Relaxed structures from a DFT study of these cases:
- a Ga vacancy with added 3 H near the interface of Al2SiO5 on GaN(0001)
- a Ga vacancy near the interface of Al2SiO5 on GaN(0001)

They can include metastable forms and reference structures, such as a clean host or a free molecule. Learned potentials proposed many of the starting structures, and made any amorphous part.

A periodic cell (Al30Ga74H7N75O76Si15, charge +7, net moment 1 μB), relaxed in r2SCAN:
277
Lattice="11.4785 0 0 -0.4415 11.47 0 0.5053 -0.5656 23.5528" pbc="T T T"
N 7.279 8.62 0.016
N 4.167 9.359 -0.001
N 3.623 0.954 0.064
N 0.512 1.694 0.105
N 2.73 3.984 0.122
N 8.116 5.552 0.056
N 10.331 7.862 0.073
N 1.031 10.157 0.063
N 9.422 10.895 0.095
N 4.986 6.3 0.375
Ga 8.498 0.729 0.531
Ga 5.425 1.484 0.513
Ga 7.608 3.748 0.585
Ga 4.52 4.447 0.645
Ga 9.913 6.028 0.618
Ga 6.812 6.866 0.625
Ga 3.597 7.612 0.573
Ga 5.916 9.861 0.584
Ga 2.835 10.611 0.628
Ga 2.279 2.21 0.726
Ga 10.742 3.026 0.702
Ga 1.459 5.327 0.659
Ga 0.614 8.362 0.689
Ga 8.98 9.105 0.712
Ga -0.297 11.407 0.74
N 8.5 0.716 2.517
N 5.429 1.467 2.511
N 10.724 3.013 2.642
N 7.627 3.769 2.557
N 4.532 4.494 2.601
N 1.454 5.329 2.635
N 9.849 6.069 2.582
N 6.783 6.849 2.582
N 3.622 7.617 2.573
N 0.588 8.366 2.644
N 8.975 9.135 2.643
N 5.887 9.914 2.551
N 2.785 10.661 2.592
N 0.122 -0.053 2.67
N 2.321 2.218 2.659
Ga 4.984 6.318 3.062
Ga 6.748 0.222 3.189
Ga 3.679 0.962 3.223
Ga 8.946 2.492 3.19
Ga 5.869 3.239 3.182
Ga 2.767 4.014 3.208
Ga 11.155 4.801 3.222
Ga 8.078 5.553 3.183
Ga 10.284 7.847 3.227
Ga 7.192 8.635 3.202
Ga 4.119 9.398 3.171
Ga 1.031 10.164 3.245
Ga 9.378 10.929 3.235
Ga 0.558 1.735 3.281
Ga 1.902 7.094 3.257
N 4.977 6.332 5.001
N 6.738 0.237 5.177
N 3.661 0.968 5.213
N 8.954 2.5 5.17
N 5.845 3.277 5.171
N 2.77 4.02 5.194
N 11.131 4.807 5.186
N 8.051 5.57 5.167
N 10.265 7.863 5.201
N 7.165 8.635 5.179
N 4.109 9.408 5.162
N 1.014 10.185 5.215
N 9.379 10.93 5.204
N 0.567 1.759 5.252
N 1.901 7.098 5.316
Ga 7.625 3.77 5.737
Ga 4.537 4.613 5.67
Ga 6.682 6.838 5.669
Ga 3.761 7.605 5.657
Ga 11.583 -0.025 5.825
Ga 8.5 0.733 5.809
Ga 5.414 1.504 5.803
Ga 2.347 2.244 5.838
Ga 10.704 3.03 5.819
Ga 1.414 5.241 5.751
Ga 9.809 6.075 5.786
Ga 0.528 8.425 5.761
Ga 8.925 9.143 5.789
Ga 5.863 9.928 5.793
Ga 2.788 10.654 5.826
N 7.61 3.777 7.715
N 4.576 4.932 7.66
N 6.367 6.769 7.661
N 3.928 7.394 7.687
N 11.578 -0.022 7.809
N 8.496 0.744 7.793
N 5.394 1.594 7.812
N 10.719 3.079 7.808
N 1.404 5.294 7.77
N 9.723 6.078 7.765
Ga 1.976 7.069 7.786
N 0.606 8.385 7.784
N 8.889 9.102 7.767
N 5.848 9.941 7.779
N 2.809 10.596 7.834
N 2.386 2.301 7.855
Ga 5.812 3.452 8.247
Ga 7.894 5.586 8.227
N 4.967 6.336 8.181
Ga 10.248 7.839 8.328
Ga 6.723 0.274 8.383
Ga 3.676 0.953 8.422
Ga 0.551 1.787 8.41
Ga 8.96 2.53 8.366
Ga 2.812 4.149 8.407
Ga 7.093 8.588 8.359
Ga 4.162 9.287 8.443
Ga 0.996 10.201 8.404
Ga 9.35 10.907 8.41
Ga 11.103 4.872 8.456
H 2.609 7.169 9.887
N 5.761 3.588 10.23
N 7.811 5.554 10.203
N 10.316 7.917 10.234
H 5.279 2.703 10.349
H 8.776 5.842 10.324
N 7.176 8.553 10.329
N 6.769 0.196 10.38
N 0.518 1.809 10.387
N 8.979 2.563 10.358
N 2.823 4.105 10.378
N 4.145 9.328 10.391
N 0.936 10.269 10.429
N 9.322 10.924 10.399
N 3.627 0.909 10.476
N 11.23 4.949 10.465
Ga 7.586 3.755 10.815
N 2.081 7.178 10.762
Ga 2.301 2.296 10.919
Ga 0.602 8.478 10.858
Ga 8.514 0.784 10.991
Ga 10.724 3.138 11.028
Ga 8.951 9.104 10.992
Ga 5.923 9.83 10.951
Ga 2.736 10.531 10.994
Ga 11.469 0.05 11.056
Ga 1.55 5.325 11.098
O 4.904 6.487 11.128
Ga 6.72 6.871 11.071
Ga 4.468 4.68 11.196
Ga 5.32 0.907 11.267
Ga 10.436 6.47 11.414
Ga 3.668 7.915 11.725
O 0.079 7.778 12.53
H 8.984 8.75 12.484
O 2.815 9.474 12.62
O 7.446 3.762 12.671
O 2.163 2.257 12.767
O 5.695 10.024 12.79
O 11.006 0.469 12.904
O 8.266 1.091 12.855
O 5.372 1.717 12.886
O 11.063 3.202 12.938
O 4.157 4.174 12.949
O 9.754 5.582 12.86
O 6.989 6.518 12.924
O 1.329 5.45 13.012
Al 7.03 2.217 13.443
Al 0.58 1.815 13.53
Al 8.083 5.212 13.459
O 3.896 7.174 13.534
Al 3.678 1.859 13.648
Al 11.235 4.814 13.621
O 3.184 0.232 13.859
Al 9.481 0.319 13.964
O 0.751 9.831 14.027
O 8.094 10.234 14.047
Al 5.673 6.936 14.117
Si 0.048 8.38 14.059
Si 2.389 10.164 14.077
Al 2.334 6.449 14.164
Si 6.431 10.001 14.215
Si 4.284 4.441 14.535
O 10.058 8.154 14.644
O 6.631 8.384 14.711
O 5.542 5.365 14.888
O 1.015 7.365 14.961
O 7.104 2.4 15.099
O 4.004 2.889 15.088
O 8.454 4.847 15.074
Al 8.52 8.803 15.057
O 0.838 1.741 15.184
O 2.986 5.211 15.237
O 11.113 5.157 15.352
O 3.056 9.673 15.443
O 5.879 10.935 15.366
O 9.696 0.783 15.576
Si 9.646 4.765 16.097
Al 1.04 0.734 16.526
Si 6.7 2.485 16.61
Al 11.485 6.709 16.564
O 8.578 9.396 16.603
O 10.012 3.302 16.731
O 0.671 10.481 16.661
O 5.319 1.621 16.921
Al 3.566 2.362 16.868
Al 6.148 -0.066 17.038
O 2.774 0.791 16.986
O 9.689 6.112 17.043
Al 2.757 10.454 17.008
O 1.864 3.395 17.061
Al 2.784 4.987 17.086
Al 9.482 1.378 17.175
O 6.785 3.911 17.28
O 1.488 6.179 17.395
O 7.63 1.392 17.505
O 3.907 6.55 17.481
O 11.162 8.144 17.474
Al 11.691 3.203 17.571
O 6.791 6.871 17.596
O 4.095 3.872 17.707
O 11.379 1.39 17.858
Si 0.443 9.452 17.908
O 4.295 10.687 17.911
O 2.084 9.064 18.06
Si 8.257 9.745 18.11
O 6.659 10.221 18.143
Al 8.458 6.726 18.318
Si 5.336 6.893 18.253
O 9.449 -0.235 18.4
Al 2.492 7.359 18.39
Al 5.619 4.058 18.561
O 11.277 4.232 18.892
O 8.526 8.399 18.962
O 9.226 2.561 19.128
O 4.821 8.182 19.081
Al 5.235 9.853 19.156
O 11.406 10.283 19.157
Al 10.884 0.208 19.328
O 8.754 5.274 19.333
O 5.427 5.631 19.343
Al 7.62 1.915 19.546
Si 9.809 4.088 19.557
O 6.198 2.916 19.71
O 2.241 6.939 19.998
O 7.33 0.397 20.313
O 5.425 10.02 20.946
O 10.736 0.979 20.952
Al 5.624 6.04 21.058
O 10.289 3.782 21.15
O 1.771 -0.34 21.332
O 1.485 2.597 21.334
O 7.854 2.554 21.339
O 2.439 4.734 21.332
O 9.464 7.231 21.318
O 6.39 7.57 21.265
O 8.104 9.831 21.337
O 0.287 8.663 21.443
O 2.975 9.089 21.365
O 4.647 2.467 21.481
O 0.455 6.069 21.487
Si 2.429 6.367 21.495
Si 6.835 10.791 21.492
Si 6.213 3.019 21.607
Al 0.566 4.24 21.62
O 4.108 6.725 21.611
Al 9.547 2.211 21.682
O 6.251 4.635 21.732
Al 8.011 8.122 21.656
Al 4.624 8.518 21.671
Al 0.892 1.032 21.805
Al 3.13 3.194 21.82
Si 1.555 9.626 21.831
Si 10.951 7.326 21.867
H 4.079 0.416 22.596
H 8.608 5.009 22.587
H 9.929 10.266 22.627
N 7.22 -0.353 23.269
N 2.345 6.551 23.405
N 9.512 1.951 23.519
N 6.361 2.69 23.46
N 11.73 4.19 23.537

A periodic cell (Al30Ga74H7N75O76Si15, charge +7, net moment 1 μB), relaxed in r2SCAN:
277
Lattice="11.4785 0 0 -0.4415 11.47 0 0.5053 -0.5656 23.5528" pbc="T T T"
N 3.582 0.941 0.046
N 4.969 6.293 0.007
N 0.479 1.682 0.11
N 2.697 3.978 0.097
N 8.078 5.557 0.089
N 10.273 7.855 0.074
N 7.23 8.628 0.069
N 0.973 10.147 0.061
N 9.373 10.887 0.107
Ga 8.443 0.715 0.532
Ga 5.379 1.501 0.487
Ga 4.513 4.51 0.543
Ga 3.61 7.541 0.517
Ga 7.572 3.751 0.577
Ga 1.411 5.313 0.613
Ga 9.874 6.022 0.607
Ga 6.705 6.843 0.608
Ga 5.835 9.847 0.567
Ga 2.794 10.575 0.589
Ga 2.251 2.212 0.705
Ga 10.71 3.02 0.699
Ga 0.571 8.345 0.659
Ga 8.938 9.094 0.727
Ga -0.338 11.396 0.74
N 8.46 0.711 2.524
N 5.387 1.472 2.496
N 4.502 4.507 2.544
N 3.591 7.597 2.535
N 2.29 2.22 2.65
N 10.69 3.012 2.647
N 7.591 3.766 2.558
N 1.413 5.321 2.597
N 9.818 6.069 2.59
N 6.728 6.843 2.594
N 0.546 8.363 2.619
N 5.835 9.916 2.557
N 2.743 10.652 2.577
N 0.086 -0.057 2.676
N 8.939 9.131 2.668
Ga 4.93 6.314 3.038
Ga 5.823 3.249 3.14
Ga 4.064 9.374 3.137
Ga 6.703 0.226 3.17
Ga 3.64 0.953 3.196
Ga 8.911 2.492 3.178
Ga 2.738 4.027 3.161
Ga 11.131 4.804 3.217
Ga 8.046 5.552 3.157
Ga 1.864 7.089 3.208
Ga 10.261 7.844 3.228
Ga 7.147 8.635 3.172
Ga 0.994 10.148 3.233
Ga 9.343 10.929 3.231
Ga 0.528 1.734 3.264
N 4.919 6.334 5.024
N 6.708 0.249 5.17
N 3.628 0.968 5.201
N 0.536 1.759 5.243
N 8.923 2.51 5.171
N 5.812 3.282 5.154
N 2.735 4.042 5.183
N 11.117 4.823 5.193
N 8.024 5.568 5.176
N 1.862 7.104 5.215
N 10.251 7.871 5.219
N 7.13 8.642 5.196
N 4.061 9.389 5.16
N 0.981 10.171 5.22
N 9.352 10.935 5.212
Ga 4.503 4.593 5.629
Ga 6.651 6.832 5.578
Ga 7.586 3.766 5.734
Ga 3.655 7.593 5.652
Ga 5.804 9.944 5.745
Ga 11.565 -0.028 5.809
Ga 8.476 0.742 5.792
Ga 5.377 1.512 5.782
Ga 2.316 2.259 5.8
Ga 10.684 3.044 5.793
Ga 1.402 5.309 5.769
Ga 9.789 6.085 5.776
Ga 0.543 8.392 5.795
Ga 8.908 9.147 5.768
Ga 2.753 10.653 5.806
N 7.571 3.772 7.731
N 4.578 4.979 7.722
N 6.285 6.748 7.665
N 3.911 7.355 7.744
N 11.56 -0.012 7.814
N 8.493 0.759 7.792
N 5.365 1.597 7.788
N 2.364 2.32 7.818
N 10.7 3.095 7.79
N 1.383 5.326 7.758
N 9.691 6.106 7.781
N 0.592 8.387 7.801
N 8.833 9.112 7.782
N 5.79 9.983 7.754
N 2.79 10.595 7.837
N 4.927 6.352 7.982
Ga 7.88 5.572 8.221
Ga 6.998 8.602 8.203
Ga 1.919 7.056 8.297
Ga 10.229 7.877 8.318
Ga 6.718 0.309 8.356
Ga 3.64 0.969 8.402
Ga 0.537 1.811 8.383
Ga 8.957 2.548 8.362
Ga 5.803 3.405 8.359
Ga 2.757 4.155 8.391
Ga 11.088 4.882 8.424
Ga 0.98 10.212 8.397
Ga 9.337 10.92 8.395
Ga 4.137 9.316 8.463
N 7.79 5.594 10.2
N 6.987 8.506 10.221
H 8.002 8.453 10.159
N 5.76 3.407 10.324
H 8.749 5.894 10.343
N 1.937 7.14 10.278
N 10.329 7.997 10.256
N 6.77 0.345 10.368
N 3.637 0.981 10.419
N 0.53 1.88 10.365
N 9.007 2.621 10.356
N 2.84 4.132 10.359
N 11.239 4.99 10.442
H 2.919 7.365 10.434
N 4.2 9.391 10.443
N 9.372 11.002 10.428
N 0.99 10.331 10.46
Ga 7.572 3.78 10.81
Ga 0.705 8.52 10.822
Ga 5.375 1.584 10.919
Ga 2.319 2.331 10.897
Ga 5.964 10.04 10.88
Ga 8.526 0.866 10.998
Ga 10.741 3.195 11.034
Ga 1.577 5.368 11.03
Ga 2.814 10.649 11.008
Ga 11.55 0.157 11.066
O 4.84 6.516 11.14
Ga 6.652 6.823 11.115
Ga 4.503 4.62 11.203
Ga 9.356 9.318 11.229
Ga 10.481 6.501 11.388
Ga 4.201 8.321 12.137
O 0.138 7.837 12.483
H 8.771 8.704 12.476
O 2.207 2.252 12.748
O 7.504 3.76 12.671
O 2.862 9.528 12.678
O 5.379 1.737 12.81
O 9.82 5.622 12.848
O 5.77 9.541 12.762
O 11.027 0.521 12.918
O 8.269 1.086 12.861
O 11.145 3.262 12.935
O 4.166 4.257 12.978
O 1.425 5.537 12.965
O 7.034 6.504 12.952
Al 7.006 2.213 13.428
Al 8.164 5.191 13.453
Al 0.63 1.856 13.557
Al 3.739 1.85 13.623
Al 11.327 4.878 13.609
O 4.084 7.241 13.69
O 3.179 0.266 13.93
Al 9.486 0.369 13.997
Si 0.129 8.382 14.044
O 0.777 9.855 14.027
O 8.132 10.216 14.027
Al 2.455 6.468 14.18
Si 6.501 9.863 14.221
Si 2.397 10.209 14.155
Al 5.832 6.861 14.282
Si 4.332 4.422 14.573
O 10.118 8.136 14.56
O 6.801 8.316 14.846
O 5.637 5.274 14.948
O 1.111 7.381 14.92
O 7.106 2.411 15.08
O 4.009 2.88 15.079
O 8.528 4.843 15.069
Al 8.652 8.826 15.11
O 0.878 1.772 15.211
O 5.851 10.871 15.242
O 11.17 5.205 15.336
O 3.075 5.251 15.286
O 3.085 9.694 15.493
O 9.693 0.855 15.596
Si 9.71 4.783 16.107
Al 1.087 0.756 16.551
Si 6.705 2.476 16.6
Al 11.54 6.69 16.569
O 8.86 9.551 16.578
O 0.687 10.505 16.633
O 5.335 1.585 16.847
O 10.113 3.344 16.758
Al 3.624 2.368 16.901
Al 6.195 -0.112 16.95
O 2.807 0.802 17.049
O 9.731 6.126 17.049
O 1.94 3.418 17.128
Al 2.837 10.477 17.08
Al 9.509 1.438 17.222
Al 2.886 5.013 17.172
O 6.85 3.877 17.307
O 7.621 1.318 17.442
O 1.533 6.172 17.393
O 11.232 8.151 17.403
Al 0.291 3.206 17.642
O 4.207 3.877 17.714
O 3.934 6.568 17.689
O 6.77 6.809 17.766
O 11.419 1.39 17.879
Si 0.471 9.469 17.868
O 6.723 10.102 17.94
O 4.386 10.708 17.93
O 2.109 9.095 18.075
Si 8.337 9.756 18.063
Al 8.467 6.693 18.373
Al 2.463 7.376 18.439
O 9.42 -0.194 18.479
Si 5.357 6.888 18.539
Al 5.724 4.101 18.642
O 8.61 8.4 18.881
O 9.189 2.473 19.046
O 11.303 4.129 19.02
O 11.395 10.261 19.122
O 4.915 8.284 19.235
Al 5.41 9.997 19.226
Al 10.908 0.198 19.337
O 8.787 5.205 19.293
Al 7.595 1.68 19.45
Si 9.774 3.988 19.558
O 5.429 5.588 19.563
O 6.267 2.794 19.655
O 6.985 0.118 20.03
O 2.066 6.955 20.014
O 10.729 0.922 20.971
O 5.302 9.989 21.075
O 10.162 3.676 21.166
O 1.752 -0.371 21.323
O 7.813 2.055 21.292
O 1.451 2.572 21.316
O 2.317 4.74 21.311
O 9.354 7.264 21.322
O 7.998 9.846 21.311
O 4.653 2.681 21.415
O 6.334 7.509 21.357
O 2.886 8.986 21.395
Si 6.295 2.96 21.509
O 6.731 4.506 21.513
Al 5.671 5.879 21.527
O 0.267 6.021 21.465
Si 2.4 6.372 21.478
O 4.044 6.667 21.513
O 0.187 8.662 21.456
Si 6.705 10.775 21.49
Al 0.473 4.226 21.574
Al 4.576 8.425 21.584
Al 9.519 2.093 21.714
Al 7.916 8.137 21.716
Al 0.89 1.009 21.811
Al 3.076 3.231 21.789
Si 1.488 9.585 21.828
Si 10.85 7.311 21.856
H 4.027 0.379 22.577
H 8.528 4.999 22.619
H 9.894 10.248 22.64
N 7.166 -0.342 23.26
N 6.349 2.684 23.406
N 2.297 6.534 23.377
N 9.476 1.934 23.55
N 11.676 4.171 23.518
N 4.613 8.752 23.527

A periodic cell (Al30Ga74H7N75O76Si15, charge +6), relaxed in r2SCAN:
277
Lattice="11.4785 0 0 -0.4415 11.47 0 0.5053 -0.5656 23.5528" pbc="T T T"
N 7.275 8.611 0.024
N 3.614 0.922 0.06
N 0.496 1.667 0.096
N 2.717 3.95 0.098
N 8.11 5.534 0.057
N 10.315 7.835 0.058
N 1.02 10.129 0.066
N 9.412 10.873 0.094
Ga 8.487 0.707 0.529
Ga 5.414 1.466 0.504
N 4.979 6.281 0.549
Ga 3.6 7.574 0.542
Ga 7.592 3.733 0.582
Ga 4.515 4.434 0.592
Ga 1.443 5.292 0.63
Ga 9.908 6.004 0.614
Ga 6.792 6.846 0.603
Ga 5.899 9.836 0.585
Ga 2.827 10.574 0.631
Ga 2.268 2.181 0.714
Ga 10.732 3.004 0.697
Ga 0.6 8.333 0.676
Ga 8.977 9.081 0.719
Ga -0.304 11.378 0.738
N 8.492 0.685 2.517
N 5.424 1.429 2.506
N 7.619 3.742 2.55
N 2.307 2.184 2.647
N 10.714 2.983 2.639
N 4.514 4.424 2.631
N 1.442 5.295 2.598
N 9.854 6.038 2.58
Ga 4.969 6.293 2.584
N 6.817 6.833 2.64
N 3.582 7.621 2.614
N 0.566 8.338 2.619
N 8.972 9.108 2.649
N 5.874 9.881 2.558
N 2.773 10.632 2.596
N -0.325 11.378 2.666
Ga 6.74 0.185 3.191
Ga 3.666 0.931 3.217
Ga 8.934 2.463 3.188
Ga 5.869 3.201 3.173
Ga 2.742 3.986 3.193
Ga 11.159 4.772 3.227
Ga 8.089 5.516 3.186
Ga 1.874 7.063 3.24
Ga 10.283 7.818 3.236
Ga 7.192 8.618 3.212
Ga 4.103 9.37 3.189
Ga 9.375 10.898 3.238
Ga 0.547 1.694 3.267
Ga 1.022 10.117 3.253
N 6.736 0.183 5.18
N 3.648 0.933 5.208
N 0.551 1.699 5.229
N 8.936 2.467 5.165
N 5.868 3.213 5.166
N 2.731 3.985 5.184
N 11.149 4.77 5.19
N 8.082 5.515 5.177
N 1.861 7.063 5.22
N 10.272 7.831 5.208
N 7.179 8.629 5.206
N 4.097 9.385 5.192
N 1.008 10.125 5.225
N 9.379 10.894 5.206
N 4.966 6.3 5.295
Ga 4.506 4.45 5.61
Ga 6.795 6.828 5.622
Ga 3.611 7.624 5.666
Ga 11.585 -0.082 5.833
Ga 8.501 0.694 5.808
Ga 5.41 1.446 5.8
Ga 2.315 2.204 5.818
Ga 10.701 2.983 5.789
Ga 7.625 3.735 5.785
Ga 1.426 5.268 5.796
Ga 9.838 6.045 5.802
Ga 0.549 8.353 5.828
Ga 8.954 9.113 5.815
Ga 5.846 9.887 5.827
Ga 2.764 10.626 5.849
H 4.987 6.271 6.311
N 4.577 4.849 7.734
N 6.407 6.732 7.738
N 11.576 -0.091 7.817
N 8.498 0.695 7.784
N 5.383 1.538 7.776
N 2.355 2.259 7.806
N 10.708 2.994 7.756
N 7.607 3.75 7.76
N 1.414 5.276 7.753
N 9.761 6.058 7.772
N 3.881 7.358 7.767
N 0.616 8.329 7.805
N 8.904 9.055 7.795
N 5.827 9.898 7.822
N 2.792 10.546 7.867
N 4.947 6.31 8.163
Ga 6.724 0.249 8.377
Ga 3.648 0.933 8.395
Ga 0.537 1.719 8.395
Ga 8.961 2.481 8.373
Ga 5.831 3.345 8.368
Ga 2.763 4.085 8.406
Ga 11.123 4.772 8.376
Ga 7.979 5.535 8.352
Ga 1.928 7.008 8.352
Ga 10.288 7.82 8.398
Ga 7.109 8.574 8.387
Ga 9.348 10.866 8.438
Ga 4.137 9.26 8.512
Ga 0.976 10.127 8.463
H 4.953 6.299 9.27
N 8.975 2.528 10.346
N 5.793 3.302 10.312
N 11.19 4.797 10.341
N 8.046 5.577 10.298
N 1.893 7.053 10.293
N 7.144 8.558 10.335
N 6.733 0.277 10.364
N 3.614 0.977 10.38
N 0.501 1.724 10.364
N 2.777 4.061 10.364
N 10.333 7.826 10.358
N 9.302 10.87 10.429
N 4.121 9.391 10.511
N 0.928 10.181 10.498
H 2.849 7.275 10.573
O 5.016 6.248 10.733
Ga 7.594 3.776 10.799
Ga 5.367 1.514 10.917
Ga 2.264 2.268 10.883
Ga 9.836 6.053 10.881
Ga 5.965 9.96 10.857
Ga 8.496 0.772 10.977
Ga 10.72 3.045 10.998
Ga 1.457 5.303 10.993
Ga 6.763 6.808 11.025
Ga 0.604 8.339 10.983
Ga 8.942 9.038 11.03
Ga 2.712 10.695 10.962
Ga 11.46 -0.012 11.081
Ga 4.503 4.504 11.121
Ga 4.083 8.733 12.331
H 8.865 8.673 12.514
O 2.18 2.111 12.738
O 7.463 3.766 12.663
O 9.743 5.629 12.729
O 8.23 1.097 12.832
O 5.348 1.731 12.807
O 1.034 8.046 12.792
O 5.738 9.672 12.806
O 3.015 10.149 12.821
O 10.983 0.502 12.914
O 11.106 3.234 12.901
O 4.123 4.203 12.921
O 1.313 5.494 12.901
O 6.95 6.511 12.887
Al 6.977 2.223 13.396
Al 8.111 5.231 13.386
Al 11.21 4.908 13.483
O 3.992 7.349 13.523
Al 0.579 1.838 13.556
Al 3.749 2.03 13.634
Al 9.453 0.393 13.954
Al 2.215 6.666 13.979
O 8.106 10.271 14.002
Al 5.777 6.961 14.162
Si 0.35 8.651 14.165
O 0.893 10.172 14.226
Si 6.499 9.924 14.25
O 10.268 8.421 14.387
Si 2.499 10.561 14.353
O 3.272 0.624 14.496
Si 4.207 4.587 14.494
O 6.786 8.351 14.775
O 5.5 5.431 14.899
O 8.446 4.976 15.034
Al 8.71 8.864 14.957
O 7.098 2.423 15.053
O 3.973 3.074 15.095
O 2.925 5.426 15.121
O 1.097 7.531 15.144
O 0.736 1.757 15.231
O 11.117 5.27 15.231
O 5.863 10.899 15.308
O 9.597 0.837 15.575
O 3.138 9.811 15.611
Si 9.679 4.862 16.008
Si 6.641 2.504 16.548
O 8.76 9.397 16.53
Al 1.042 0.767 16.572
Al 11.543 6.782 16.577
O 10.024 3.4 16.657
O 5.262 1.631 16.806
Al 3.529 2.419 16.823
O 0.695 10.521 16.767
O 1.851 3.486 16.944
Al 6.144 -0.048 16.985
Al 2.79 5.066 17.012
O 9.733 6.19 16.987
O 2.718 0.883 17.199
Al 9.441 1.447 17.175
O 6.74 3.915 17.243
Al 2.779 10.557 17.196
O 1.493 6.201 17.442
O 7.549 1.38 17.462
Al 11.692 3.247 17.475
O 3.916 6.608 17.499
O 6.797 6.865 17.596
O 11.2 8.173 17.553
O 4.061 3.918 17.701
O 11.34 1.439 17.843
Si 0.459 9.487 18.001
Si 8.304 9.744 18.01
O 6.696 10.16 17.983
O 4.354 10.789 18.013
O 2.102 9.12 18.183
Al 8.475 6.736 18.276
Si 5.353 6.921 18.278
O 9.426 -0.211 18.361
Al 2.495 7.383 18.421
Al 5.598 4.072 18.545
O 11.279 4.182 18.872
O 8.551 8.416 18.892
O 9.175 2.531 19.017
O 4.889 8.236 19.096
Al 5.362 9.912 19.174
O 11.366 10.323 19.222
Al 10.847 0.256 19.296
O 8.771 5.258 19.255
O 5.429 5.641 19.355
Al 7.573 1.834 19.475
Si 9.793 4.048 19.49
O 6.197 2.894 19.664
O 2.242 6.933 20.02
O 7.189 0.277 20.174
O 10.711 0.971 20.944
O 5.411 9.977 20.989
O 10.235 3.739 21.098
Al 5.661 5.99 21.092
O 1.786 -0.365 21.348
O 7.832 2.368 21.285
O 1.462 2.568 21.314
O 2.411 4.709 21.318
O 9.441 7.237 21.297
O 6.395 7.541 21.281
O 8.09 9.836 21.324
O 4.642 2.485 21.448
O 0.279 8.639 21.441
O 2.966 9.038 21.388
O 0.402 6.031 21.457
Si 2.447 6.339 21.498
Si 6.805 10.777 21.479
Si 6.226 2.983 21.556
Al 0.531 4.217 21.581
O 4.125 6.67 21.616
Al 9.532 2.181 21.689
O 6.387 4.584 21.657
Al 8 8.126 21.668
Al 4.623 8.473 21.656
Al 0.879 1.001 21.793
Al 3.107 3.169 21.796
Si 10.932 7.3 21.849
Si 1.55 9.594 21.838
H 4.063 0.369 22.591
H 8.592 4.992 22.588
H 9.921 10.241 22.625
N 7.212 -0.361 23.255
N 6.359 2.664 23.428
N 2.33 6.522 23.386
N 9.497 1.933 23.521
N 11.708 4.16 23.507
N 4.664 8.764 23.547
